According to r2SCAN+U, ZrV2O6 (Cm, no. 8) has an elastic tensor component C44 of 90.7 GPa, an elastic tensor component C55 of 90.2 GPa, an elastic tensor component C66 of 47.3 GPa, an elastic tensor component C15 of 4.2 GPa, an elastic tensor component C25 of -26.5 GPa and an elastic tensor component C35 of -48.3 GPa. At the r2SCAN+rVV10 level, Ga4BiAs3 (Amm2, no. 38) shows an elastic tensor component C11 of 123 GPa, an elastic tensor component C12 of 22.5 GPa, an elastic tensor component C13 of 45.0 GPa, an elastic tensor component C22 of 124 GPa, an elastic tensor component C23 of 45.8 GPa and an elastic tensor component C33 of 101 GPa.